First-principles data

Crystal	Case	Functional	Remark	Result
the Σ51 (1 1 10)[1-10] symmetric tilt grain boundary in bcc Mo	-	PBEsol	the same calculation in r2SCAN missed its lab check	γ_GB 1.772 J m-2
rutile cell of 8 TiO2 formula units in which 1 Al and 1 Ta occupy Ti sites	lowest arrangement found, (110) film at -2% biaxial strain, space group Cm, the ideal rutile cell's axes a ≤ b, single domain at 0 K and fixed strain	r2SCAN+rVV10 with PBEsol's Born charges and ε∞	this method missed its lab check; for one orientation of the dopants; the cell is polar, so this may be a frozen ferroelectric's response; r2SCAN+rVV10 missed a lab check of how strain shifts anatase's soft mode; undoped rutile TiO2 comes out much too soft	out-of-plane induced polarization at 1 MV/cm (softer sense) 9.58 μC/cm²; out-of-plane energy storage density at 1 MV/cm (softer polarity) 4.90 J/cm³